Simulation summary

Cu10Sn3 (space group P63/m), lead substitutional on tin, 1 out of 6
functional: GGA-PBEsol
electronic density of states near the Fermi level (within about 0.4 eV): 0.236 states/eV per atom

La2Au3Al4Ge (space group C222)
functional: r²SCAN
electronic density of states near the Fermi level (within about 0.4 eV): 0.378 states/eV per atom

Ti2MoAl (space group P4/mmm)
functional: MACE-MPA-0 (machine-learned potential)
VRH shear modulus G: 69.51 GPa
Hill-averaged Young's modulus: 178.5 GPa
C11: 233.1 GPa
C12: 107.8 GPa
C13: 88.05 GPa
C33: 208.8 GPa

Bi4As2S3 (space group P-3m1), tellurium substitutional on arsenic, 1 out of 8
functional: PET-MAD-S 1.6+D3(BJ) (machine-learned potential)
ΔE_sub: -0.22 eV

Ti2ZnSb3 (space group P-4m2), indium substitutional on zinc, 1 out of 4
functional: GGA-PBEsol
ΔE_sub: 0.44 eV

MgRu2Al3 (space group P4/mmm), lead substitutional on magnesium, 1 out of 9
functional: GGA-PBEsol
electronic density of states near the Fermi level (within about 0.4 eV): 0.277 states/eV per atom

Ti3AuH3 (space group Pm-3n), neutral C interstitial, 28-atom cell
functional: v2-sregTM
electronic density of states near the Fermi level (within about 0.4 eV): 0.524 states/eV per atom

K2GeSe3 (space group P-1), P substituting for Se (site 1 of 3), 1 in 18
functional: vdW-DF-C09
total magnetization of the cell: 1 μB
largest local spin magnetic moment μ_spin: 0.770 μB

GaAl3N4 (space group P-4m2), neutral N vacancy (next to 2 Al and 2 Ga), 32-atom cell, from the pure elements
functional: TM
remark: doubtful: it includes the strain energy of another functional's geometry
defect formation enthalpy ΔH_f: 4.52 eV

WMoO6 (space group Pm), freestanding sheet, 2-layer slab
functional: HSE06@PBE
calculated E_g: 2.40 eV

Fe2PdB2 (space group P4/mbm)
functional: r²SCAN
bulk elastic modulus: 215 GPa

AgGeSiP3 (space group Cm), (010) surface, 7.5 Å film
functional: WC
IP: 5.24 eV